Simulation summary

CH$_{2}$NH$_{2}$ dissociation into CH$_{2}$ and NH$_{2}$ on the Al-terminated (110) surface of γ-TiAl by harmonic transition-state theory on RPBE//rev-vdW-DF2 => log10 of the forward rate coefficient in s⁻¹ at 200 °C 3.7, log10 of the forward rate coefficient in s⁻¹ at 300 °C 5.4, log10 of the forward rate coefficient in s⁻¹ at 400 °C 6.6, log10 of the reverse reaction rate per site in s⁻¹ at unit coverages and 300 °C -2.8
reaction cyclo[CCHCHCHCH]* → CHCHCHCHC* on Si-terminated TiSi(210) (axes b < c < a) by harmonic transition-state theory on RPBE//rev-vdW-DF2 (remark: a much lower path may exist) => log10 of the forward rate coefficient in s⁻¹ at 200 °C -5.0, log10 of the forward rate coefficient in s⁻¹ at 300 °C -1.8, log10 of the forward rate coefficient in s⁻¹ at 400 °C 0.5, log10 of the reverse rate coefficient in s⁻¹ at 300 °C 1.9
elementary step SiClI* → SiCl* + I* on the Si-terminated (011) surface of MnP-type RhSi (axes b < a < c) by harmonic transition-state theory on RPBE//rev-vdW-DF2 => log10 of the forward rate coefficient in s⁻¹ at 200 °C 9.8, log10 of the forward rate coefficient in s⁻¹ at 300 °C 10.3, log10 of the forward rate coefficient in s⁻¹ at 400 °C 10.7, log10 of the reverse reaction rate per site in s⁻¹ at unit coverages and 300 °C 10.0
CH$_{2}$CHC* dissociation to CHCHC* + H* over ε-TaN(10$\bar{1}$1) with N termination by harmonic transition-state theory on RPBE//rev-vdW-DF2 => log10 of the forward rate coefficient in s⁻¹ at 200 °C 3.1, log10 of the forward rate coefficient in s⁻¹ at 300 °C 4.9, log10 of the forward rate coefficient in s⁻¹ at 400 °C 6.2, log10 of the reverse reaction rate per site in s⁻¹ at unit coverages and 300 °C 3.1